Simulation summary

PBEsol+DMFT run on Pd3NiZn2 (Cmmm), (010) surface, 6.3 Å film finished: calculated E_g = 0.00 eV
GW (G0W0 from r2SCAN) run on Al2Se3(110) surface (Imm2), 10.9 Å film finished: calculated E_g = 3.96 eV [experimental value: bulk Al2Se3 (α): band gap 3.1 eV]
HSE12s run on Cs2LiFeCl6(110) surface (Fm-3m), 7.1 Å film (remark: not the ground state) finished: calculated E_g = 3.68 eV
HISS run on Ti3Pt2NiSi3 (Imm2) finished: calculated E_g = 1.28 eV
HSE run on In3NP2(110) surface (Cmc2_1), 7.7 Å film finished: calculated E_g = 1.83 eV
HSE run on TiIrAl2 (I-4m2), (100) surface, 5.8 Å film finished: calculated E_g = 0.00 eV
HSE run on Ta4NbGe3(100) surface (I4/mcm), 10.1 Å film finished: calculated E_g = 0.00 eV
HSE03 run on Tl2ZrSe3 (P21/m), (010) surface, 8.0 Å film finished: calculated E_g = 2.39 eV
r2SCAN+SOC run on Au2Ga2Sn(0001) surface (P6_3/mmc), 12.8 Å film finished: calculated E_g = 0.00 eV
HSE run on Ta3V2C5(110) surface (I4/mmm), 4.3 Å film finished: calculated E_g = 0.00 eV
HSE run on AuAgIn4(101) surface (P4/mmm), 15.1 Å film finished: calculated E_g = 0.00 eV
HSE run on MgPbP2 (I-42d) finished: calculated E_g = 1.15 eV
HSE run on GdPtSi(110) surface (I4_1md), 11.6 Å film finished: calculated E_g = 0.00 eV
GGA-PBEsol run on SrPd2Ga (P6_3/mmc) finished: calculated E_g = 0.00 eV
PBEsol+DMFT run on Sr2Mn3As2O2(100) surface (I4/mmm), 5.8 Å film finished: calculated E_g = 0.00 eV
LDA run on LaCr2P2(101) surface (I4/mmm), 7.1 Å film (remark: doubtful) finished: calculated E_g = 0.00 eV